Within DFT (r2SCAN), a Ga atom (with a share of the trapped electrons; neighbours O at 1.93, 1.94 and 2.00 Å; nearest metal In at 2.63 Å; 1.86 Å from the defect) at an O vacancy (charge 0; the missing O was bonded to 1 In and 2 Ga; nearest metals Ga at 1.9 Å, In at 2.2 Å, Ga at 3.0 Å, In at 3.0 Å and Zn at 3.5 Å) in InGaZnO$_4$ (amorphous) (remark: a learned potential made the glass; includes a lasting rearrangement of the glass) is found to have a s-electron gain inside the atomic sphere vs. the same atom with no defect of 0.10.